We ran PBEsol ΔSCF on r2SCAN+rVV10 geometries on a C atom (in C2H6Al; bonded to 3 H and Al) of reacted AlMe2Cl (split into C2H6Al (on W) and Cl (on W)) on bare W(110) (coverage 0.88 per nm²) (remark: not checked against measurements; other products may be lower) and found that its chemical shift of the carbon 1s binding energy relative to carbon bound to 3 H and Al in vapour-phase dimethylaluminium chloride, after adding the work function that the surface has before adsorption is -1.75 eV.
When the reaction O-[C5H13O2Si]* + HfCp2Me2 → O-Hf(C5H5)2Me* + [C5H13O2Si]Me (HfCp2Me2 = bis(cyclopentadienyl)dimethylhafnium) at a full inhibitor layer of trimethoxy(propyl)silane (bound by Si(nPr)(OMe)3 + H* → SiC5H13O2* + CH4O; 2.8 per nm²) on OH-terminated amorphous SiO₂ (4.1 OH nm⁻²) (1.45 nm² periodic slab, gas held at 10 Pa) is calculated with transition-state theory on rev-vdW-DF2//r2SCAN+rVV10 (remark: not checked against measurements; from a constrained structure, not a true saddle; one patch of a glass that a learned potential made; the final products' energy is unknown; the slab has a lower form; with estimated vibrations), the log10(r_net / s⁻¹) per site at 150 °C, competing reactions neglected is -35.9, the log10(r_net / s⁻¹) per site at 250 °C, competing reactions neglected is -29.4 and the log10(r_net / s⁻¹) per site at 350 °C, competing reactions neglected is -25.0.
We ran transition-state theory on rev-vdW-DF2//r2SCAN+rVV10 on the reaction SiMe3(NHSiMe3) → Si2C5H16N* + CH3* (SiMe3(NHSiMe3) = hexamethyldisilazane) on clean Ru(0001) (1.01 nm² periodic slab, gas held at 10 Pa) (remark: this method missed its lab check on sticking probabilities; with estimated vibrations) and found that its log10(r_net / s⁻¹) per site at 150 °C, competing reactions neglected is -0.4, its log10(r_net / s⁻¹) per site at 250 °C, competing reactions neglected is -0.9, its log10(r_net / s⁻¹) per site at 350 °C, competing reactions neglected is -1.3 and its log10(r_net / s⁻¹) per site at 450 °C, competing reactions neglected is -1.5.
When atomic H adsorbed on Si(111), with one Cl on each top Si atom (coverage 0.87 per nm²) is calculated with RPBE-D3//r2SCAN+rVV10 (remark: not checked against measurements; at best metastable, as a reacted form is lower in r2SCAN+rVV10; a bond of the surface opens), the binding energy to the surface (negative if bound) is -0.51 eV and the adsorption energy referenced to half a gas-phase H₂ molecule is 1.78 eV.
We ran r2SCAN on the H interstitial adjacent to the H interstitial (Hᵢ–Hᵢ) in m-HfO₂ (charge 0, atom: O with 3 Hf at 2.03 to 2.17 Å, 1.9 Å from the defect) and found that its net Bader charge on O in the ground state is -1.30 e and its O Bader charge variation ΔQ with respect to the perfect lattice is -0.01 e.
We ran HSE06 on r2SCAN geometries on a Zn atom (neighbours O at 1.96, 1.97, 2.02 and 2.11 Å; nearest metal Zn at 2.99 Å; 4.05 Å from the defect) at an O vacancy (charge +1; the missing O was bonded to 1 In, 1 Ga and 1 Zn; nearest metals In at 1.8 Å, Zn at 2.0 Å, Ga at 2.8 Å, In at 3.6 Å and Zn at 4.0 Å) in low-density amorphous InGaZnO₄ (4.75 g/cm³) (remark: not checked against measurements; a learned potential made the glass; the isotropic part lacks core polarization; this form is never the stable one in HSE06) and found that its isotropic ⁶⁷Zn hyperfine coupling constant is -4.7 MHz, its smallest-magnitude principal component of the zinc-67 hyperfine interaction is -4.5 MHz, its ⁶⁷Zn hyperfine coupling Ayy (intermediate-magnitude principal value) is -4.7 MHz and its principal ⁶⁷Zn hyperfine coupling constant of largest magnitude is -4.9 MHz.
When intact adsorbed benzotriazole on bare C54-phase TiSi₂(001) (adsorbed at a surface density of 0.64 × 10¹⁴ per cm²) is calculated with r2SCAN on r2SCAN+rVV10 geometries (remark: the thin slab distorts; the surface is metastable, as it has a lower form), the adsorbate-modified work function is 3.51 eV.
We ran r2SCAN+rVV10 on a shorted thin-film capacitor of wurtzite-structured AlN(0001) with Ti-terminated TiN(111) as top and bottom electrodes (10 cation planes thick, rock-salt TiN strained to fit the film, abrupt single-domain model, at the interface that the polarization points away from) (remark: not checked against measurements) and found that its interplanar distance from the film's interfacial cation layer to the nearest electrode plane is 2.62 angstrom, its interface-plane rumpling on the electrode side is 0.00 angstrom, its areal Bader charge density of the nearer half of the electrode is 5.34 e/nm², its average atoms-in-molecules (AIM) charge q(N) of the film's outermost nitrogen is -2.27 e and its maximum N–cation rumpling at the film's termination (positive for N outward) is 0.58 angstrom.
When C on the Al site (CAl) in corundum (Al₂O₃) (charge +3, spin 1, about C1 symmetry, nucleus: O with 4 Al at 1.88 to 2.05 Å, 2.41 Å from the atom with the most spin) is calculated with HSE06, the p-orbital spin population in the atom's PAW sphere is 0.176 electrons.
We ran PBEsol on Al at Ti's lattice site in an m-HfO₂(010) stack between TiN(001) electrodes, excess O 7.5 nm⁻² (outermost electrode layer at interface 1, site coordinated by 5 N + 1 O, 9.4×10¹³ cm⁻²) (remark: one site in one model; only its sign was checked against measurements) and found that its electron barrier shift (positive for an increase in effective work function) is 0.01 eV.
When the mean line of the regular C atoms inside the 4H-SiC in a stack of 4H-SiC(0001) with an overlayer of Al₂O₃ is calculated with HSE06 ΔSCF (remark: one small model of the interface), the C 1s XPS peak position in binding energy (4H-SiC VBM at zero, calibrated to one measured peak) is 281.50 eV.
We ran ωB97M-V//ωB97X-D3(BJ) on gaseous CF3C(O)CF2 (remark: not checked against measurements) and found that its IP_ad is 9.50 eV.
We ran BEEF-vdW on rescaled rev-vdW-DF2 geometries on substitutional Al on the Si site 4.5 Å below the Mo/Si-terminated (110) surface of tetragonal MoSi₂ (remark: the same calculation in rev-vdW-DF2 missed its lab check on pure metals) and found that its substitutional energy of Al at the Si site (μ_Al and μ_Si from the pure solids) is 0.17 eV.
We ran r2SCAN+rVV10 on near-interface regular Si–O bond, a-HfO₂ on a-SiO₂ (1.3 Å into the amorphous SiO2 from interface 1, total charge 0, reaction: Si-O + HF → Si-F + H-O) (remark: one path at one site in one model; an end point may not be fully relaxed; more than one step, with one saddle converged; the path dips below its start; not checked against measurements) and found that its forward energy barrier is 1.29 eV.
We ran r2SCAN+rVV10 on aniline adsorbed on clean Cu(110) (lateral cell area: 1.08 nm²) and found that its minimum interatomic distance between N of the adsorbed molecule and Cu of the substrate surface is 2.13 angstrom, its minimum interatomic distance between C of the adsorbed molecule and Cu of the substrate surface is 2.24 angstrom and its Bader charge of the adsorbate is -0.05 e.
We ran transition-state theory on rev-vdW-DF2//r2SCAN+rVV10 on the reaction [C2H3O2]* + Ru(tmm)(CO)3 → [C2H3O2]Ru(tmm)(CO)2* + CO (Ru(tmm)(CO)3 = tricarbonyl(trimethylenemethane)ruthenium) at a full inhibitor layer of acetic acid (bound by AcOH → C2H3O2* + ½ H2; 5.6 per nm²) on clean TiN (100) facet (1.78 nm² periodic slab, gas held at 10 Pa) (remark: not checked against measurements; from a constrained structure, not a true saddle; with estimated vibrations) and found that its log10 k_fwd (k_fwd in s⁻¹, adsorbed reactant) at 250 °C is -29.8.
When the removal of one surface atom as NH3(g) on AlN(10-10), with one F on each top Al and one H on each top N, after adsorbing 2.2 HF per nm² (lateral cell area of 0.93 nm²) is calculated with rev-vdW-DF2//r2SCAN+rVV10 (remark: not checked against measurements; a rebuilt layer, which a real surface needn't reach; an upper bound), the removal energy at the easiest site found, with any ligands taken from the surface is 1.02 eV.
When monoclinic HfO₂, space group P21/c, doped with barium (3.12% of cation sites) and containing 1.56% compensating oxygen vacancies (lattice-matched to the polar phase's (001) plane under +1% biaxial strain, own minimum-energy orientation, cation disorder from a single Hf₃₁BaO₆₃ SQS) is calculated with r2SCAN (remark: not checked against measurements), the shortest pseudocubic lattice parameter is 5.083 angstrom, the intermediate axis length of the pseudocubic unit cell is 5.250 angstrom and the largest of the three pseudocubic cell lengths is 5.322 angstrom.
We ran r2SCAN-D4//ωB97X-D3(BJ) on the gas-phase oxidative addition Ru(dmbd)(CO)2 + CH3OH → RuH(CH3O)(dmbd)(CO)2 (dmbd: 2,3-dimethylbutadiene) (remark: the same calculation in ωB97M-V missed its lab check on transition metals' reaction enthalpies; a species has a lower, rearranged form; the path may end in a higher isomer of the product) and found that its enthalpy of reaction at 298 K is 0.0 kJ mol⁻¹.
We ran PBEsol on r2SCAN geometries on shear displacement of 1/6[11-2] across the (111) slip plane in ZnS (space group F-43m, No. 216) (glide set, biaxially stretched by 2% parallel to the slip plane) (remark: not checked against measurements) and found that its unstable stacking fault energy γ_usf with relaxation only normal to the slip plane is 727 mJ/m² and its GSFE at full slip (normal relaxation only) is 17.1 mJ/m².
When the Ir(111)/MoSi₂(110) heterointerface (fcc Ir, C11b MoSi₂) (bottom-up, matched 3:1 in-plane cells, ≤ 2.2% lattice strain, aligned close-packed directions) is calculated with LAK + Landauer transport (remark: the same calculation in r2SCAN missed its lab check on sharp joins of pure metals; an idealized interface; sensitive to the cell, as the crystal has few channels), the areal resistance is 14.9 fΩ m², the electron reflection coefficient R (mean), bottom Ir side incidence is 97.4 %, the average electron reflection probability on incidence from the upper MoSi₂ is 52.7 % and the ballistic Landauer conductance per unit area is 0.05025 ×10¹⁵ S/m².
When Ta_Mo at the (112) CTB in Mo (space group Im-3m, No. 229) is calculated with PBEsol on r2SCAN geometries (remark: not checked against measurements), the ΔE_seg (site adjacent to the fault plane, nearest position, negative = segregation favored) is 0.035 eV.
We ran r2SCAN+rVV10 on MoF6 adsorbed on a free sheet of graphene (coverage 0.77 per nm², intact) (remark: not checked against measurements) and found that its binding energy to the surface (negative if bound) is -0.61 eV.
We ran r2SCAN+rVV10 on polar orthorhombic (Pca21) ZrO2 with Ca on 3.12% of the cation sites and compensating vacancies on 1.56% of the O sites ((111) film at +2% biaxial strain, one quasi-random Zr31CaO63 cell, single domain, axis 1 the long one and 3 along the polarization as counted from fluorite) (remark: not checked against measurements) and found that its elastic modulus C11 is 286 GPa, its elastic modulus C22 is 361 GPa, its elastic modulus C33 is 365 GPa, its elastic modulus C23 is 116 GPa, its elastic modulus C13 is 84 GPa and its elastic modulus C12 is 110 GPa.